First-principles data

KBr [Pm-3m], at 300 K / r2SCAN+rVV10 / median heat-carrier MFP 5.9 nm / median group velocity v_g of the heat carriers 1.9 km s⁻¹ / median phonon lifetime (heat-carrying modes) 3.1 ps